First-principles data

Task: estimate the PBEsol on r2SCAN+rVV10 geometries result for a shorted capacitor of tetragonal (P4mm) PbZr0.5Ti0.5O3 (001) between V(001) electrodes (16 cation planes thick, ending in (Zr,Ti)O2 below and PbO above, ordered alloy, bcc V strained to fit the film, single domain) (remark: not checked against measurements; the electrode is strained by up to 5.3%; a band edge is near the Fermi level in r2SCAN+rVV10, so carriers may spill into the film; an interface reacted; carriers spilled into the film in r2SCAN+rVV10, so barriers and fields reflect a pinned band edge, not the interface; such voltages were far off in lab checks, mostly with the wrong sign).
Answer: built-in voltage Vbi (top minus bottom electron barrier, D = 0) 0.95 V